{"formula": "gaseous Hf(cyclo[NSiH2NHSiH2])Cl3", "xc": "ωB97X-D3(BJ)", "total dipole moment [D]": 3.44}
{"formula": "gaseous CoCl(CO)3", "case": "name: tricarbonylchlorocobalt", "xc": "binary-encounter-Bethe (BEB) theory on Hartree-Fock orbitals with an ωB97M-V threshold", "remark": "not checked against measurements; Hartree-Fock's electronic state may differ from DFT's; a ground state's spin is unsure", "10 eV total electron ionisation (EI) cross-section [Å²]": 0.0692, "12 eV total electron ionisation (EI) cross-section [Å²]": 0.387, "15 eV total electron ionisation (EI) cross-section [Å²]": 1.41, "20 eV total electron ionisation (EI) cross-section [Å²]": 3.26, "30 eV total electron ionisation (EI) cross-section [Å²]": 7.16, "50 eV total electron ionisation (EI) cross-section [Å²]": 11.1}